Computed values

Calculations on ReTaS3Te (No. 156) with rev-vdW-DF2 yield an E_form of -0.67 eV/atom.

With DFT-PBEsol, we obtain for NbVN2 (Pmm2) (+2.25% biaxial strain in the (001) plane) a unit-cell edge length a of 2.811 Å, a cell parameter along the b axis of 2.902 Å, a unit-cell parameter c of 4.834 Å, a density of 7.235 g/cc, an average nearest-neighbor distance ⟨dNN⟩ of 2.134 Å and a shortest N nearest-neighbour distance of 2.104 Å.

With revTPSS, we obtain for AlInCu2O4 (No. 10) (remark: doubtful: it includes the strain energy of another functional's geometry) an E_form of -1.49 eV/atom.

Calculations on In2Sc2YN5 (No. 160) (under biaxial strain of +1.6% in the (0001) plane) with DFT (LDA) yield a calculated lowest direct band-gap energy E_dir of 1.127 eV.

Calculations on Cu5Pt (No. 65) (-1% [001] uniaxial strain) with DFT (LDA) yield a calculated band-gap energy of 0.00 eV.

With PBE+D3(BJ), we obtain for Sn2PtS4Se2 (P3m1) (at 4 GPa) an average volume per atom of 19.8 Å³ per atom.

With DFT-r2SCAN, we obtain for ZrAs (F-43m) (remark: doubtful: it includes the strain energy of another functional's geometry) an E_form of -0.66 eV/atom.

Calculations on InGaS2 (P-6m2) (-3% uniaxial strain along [0001]) with SevenNet-l3i5+D3(BJ) (machine-learned potential) yield a strain-induced change in total energy of 3.495 meV/atom and a uniaxial stress (tension positive) of -1.607 GPa.

With DFT (LDA), we obtain for AgAuSn8 (C222) an E_form of -0.06 eV/atom.

With MACE-MPA-0 (machine-learned potential), we obtain for Cd3SiTe (No. 47) (remark: doubtful: it relaxed to a cell whose proportions differ from the given one's by over 8%; without LO-TO splitting) a maximum zone-center phonon frequency (no LO-TO splitting) of 262 cm⁻¹.

Calculations on sodium germanate (No. 36) (under biaxial strain of +1.5% in the (001) plane) with r2SCAN+D3(BJ) yield a hole effective mass (harmonic mean over directions) of 3.357 m0.

Calculations on NaCsF2 (No. 166) (under biaxial strain of +1.5% in the (0001) plane) with DFT-PBE yield an average volume per atom of 20.5 Å³ per atom.

Calculations on TlAgS (No. 62) with DFT-PBEsol (remark: doubtful: the gap is so narrow that the bands may be inverted) yield a hole effective mass (harmonic mean over directions) of 0.571 m0.

Calculations on InYN2 (No. 8) with DFT-PBEsol yield a unit-cell edge length a of 17.23 Å, a cell parameter along the b axis of 3.396 Å, a unit-cell parameter c of 5.846 Å, a density of 7.165 g/cc, an average nearest-neighbor distance ⟨dNN⟩ of 2.336 Å and an angle β between the conventional lattice vectors a and c of 109.6 degrees.

With DFT-PBEsol, we obtain for Al5C3N (No. 194) (+2% [0001] uniaxial strain) a lowest zone-center optical phonon frequency (negative if imaginary) of 85.07 cm⁻¹, a ⟨ε∞⟩ of 7.316, a zero-frequency electronic refractive index (directional average) of 2.705 and a birefringence (ne − no) of 0.193.

With LAK, we obtain for TeMoO6 (No. 123) (remark: doubtful: it includes the strain energy of another functional's geometry) an E_form of -1.51 eV/atom.